First-principles data

With PBEsol on HSE06 geometries, we obtain for the yttrium-niobium pair (YZr–NbZr) in baddeleyite (ZrO2) (charge +1, spin 1/2, about C1 symmetry, nucleus: Zr with 7 O at 2.03 to 2.34 Å, 2.17 Å from the atom with the most spin) (remark: the isotropic part lacks core polarization) an axial ⁹¹Zr hyperfine coupling b (A∥ = a + 2b) of 0.32 MHz.

Calculations on the silicon-lanthanum pair (SiHf–LaHf) in HfZrO4 (Pc) (polar orthorhombic phase, Hf and Zr in alternate (001) planes, charge 0, spin 1/2, about C1 symmetry, nucleus: Zr with 7 O at 2.05 to 2.26 Å, 2.26 Å from the atom with the most spin) with DD-PBE0 on HSE06 geometries (remark: a lower, rearranged state exists; the isotropic part lacks core polarization) yield an axial ⁹¹Zr hyperfine coupling b (A∥ = a + 2b) of 0.42 MHz.